DFT results

## Mg3MnO4 (#47), -1.6% (010) biaxial strain
DFT-PBEsol results
lattice constant a: 2.952 Å
lattice constant b: 4.314 Å
lattice constant c: 5.955 Å
density: 4.201 g/cm³
mean distance to the nearest neighbour: 2.082 Å
shortest distance from Mn to its first shell of neighbours: 2.146 Å

## Hf3Pt2NiAl3 (#189), under uniaxial strain of +1.6% in the [0001] direction
DFT (r2SCAN) results
lattice constant a: 7.002 Å
lattice constant c: 3.560 Å
density: 11.70 g/cm³
mean distance to the nearest neighbour: 2.623 Å
shortest distance from Hf to its first shell of neighbours: 2.785 Å
longest distance from Hf to its first shell of neighbours: 3.080 Å

## CdSiP2 (I-42d), -0.8% uniaxial strain along [110]
hybrid DFT (HSE06) results
volume: 21.2 Å³ per atom

## V3GeN2 (P63/mmc)
DFT (r2SCAN) results
remark: doubtful: a missing or small moment may come from starting with too little spin, or none
density of states within about 0.4 eV of the Fermi level: 0.868 states/eV per atom

## VMnPd6 (P4/mmm)
DFT-PBEsol results
formation energy: -0.25 eV per atom

## HfTe (#187)
SCAN results
density of states within about 0.2 eV of the Fermi level: 0.113 states/eV per atom

## CaLa3Te4 (#65)
DFT (r2SCAN) results
volume: 33.8 Å³ per atom

## Ca2Co3As4 (P4mm)
DFT-PBEsol results
net magnetic moment: 0.08 μB per atom